Computed values

formula, symmetry, system, theory, remark, energy of substitution [eV]
BaCuSi, No. 198, "Ba-site Cs, site fraction 1/8", HSE06 hybrid DFT, -, 1.95
TiCoSi4, R-3m, "Ge substituting for Si (6-fold site), 1 in 16", GGA-PBEsol, -, 0.63
InAl4P5, I-4m2, "Cd substituting for In, 1 in 5", HSE06 hybrid DFT, -, 1.53
CaAuBi, No. 36, "Au-site Pb, site fraction 1/8", rev-vdW-DF2, doubtful: it includes the strain energy of another functional's geometry, 1.99